DFT results

PET-OMat-S (machine-learned potential) predicts that a 2D form of GeSb2Se4 has a softest optical mode frequency at q = 0 (negative if unstable) of 23.81 cm^-1.